Simulation summary

Formula & Space group & Theory & Remark & Result \\
\hline
Mn3Rh4Pd2In2Sn & Pmmn & DFT (r2SCAN) & - & highest magnetic moment on any atom 4.10 μB; μ_0M_s 0.87 T; spin polarization ratio at the Fermi energy (absolute value) 14 %; E(lowest non-FM order) − E(FM) 7 meV per magnetic atom \\
Chevrel-phase CeMo6Se8 & - & DFT (r2SCAN) & the magnetic order is undecided & highest magnetic moment on any atom 1.00 μB; μ_0M_s 0.02 T; spin polarization ratio at the Fermi energy (absolute value) 4 %; E(lowest non-FM order) − E(FM) 0.0 meV per magnetic atom \\
NaLi2Sc4W5Co2 & P4/mmm & DFT (r2SCAN) & the magnetic order is undecided & highest magnetic moment on any atom 1.25 μB; μ_0M_s 0.02 T; spin polarization ratio at the Fermi energy (absolute value) 0.00 % \\
lithium titanium vanadium oxide (LiTiVO4) & Imma & DFT (r2SCAN) & - & highest magnetic moment on any atom 1.39 μB; μ_0M_s 0.00 T \\
palladium iridium oxide (PdIrO4) & P2/m & DFT (r2SCAN) & - & highest magnetic moment on any atom 0.43 μB; μ_0M_s 0.00 T; spin polarization ratio at the Fermi energy (absolute value) 0.00 %; E(lowest non-FM order) − E(FM) -33 meV per magnetic atom \\
Cu2ReCl6 & R-3 & r²SCAN+rVV10 & - & highest magnetic moment on any atom 1.72 μB; μ_0M_s 0.00 T; E(lowest non-FM order) − E(FM) -25 meV per magnetic atom \\
La3GdW6O23S & P1 & DFT (r2SCAN) & the magnetic order is undecided & highest magnetic moment on any atom 6.88 μB; μ_0M_s 0.16 T; E(lowest non-FM order) − E(FM) 0.0 meV per magnetic atom \\
scandium magnesium carbide (Sc2MgC) & P63/mmc & DFT (r2SCAN) & - & highest magnetic moment on any atom 0.11 μB; μ_0M_s 0.00 T; spin polarization ratio at the Fermi energy (absolute value) 0.00 % \\